The band of the bend of OH bonded to Si (2 modes per cell) at the reacting site before the step O-HfCl3* + H2O → O-HfCl2(OH)* + HCl (earlier: HfCl4 binds at O-H and loses Cl as HCl) on α-cristobalite SiO2(101) slab bearing 4.9 single silanols (≡Si-OH) per square nanometer of surface (1.6 nm² cell) was studied in r2SCAN+rVV10 (remark: such values missed their lab check in r2SCAN+rVV10; less sure, as it couples to atoms that were held), where its ν̃_harm of the band's lowest-wavenumber component equals 859 1/cm, its harmonic wavenumber of the highest mode in the band equals 878 1/cm, its harmonic frequency ω seen with the IR field perpendicular to the surface plane equals 872 1/cm and its harmonic wavenumber for an electric field parallel to the surface equals 861 1/cm.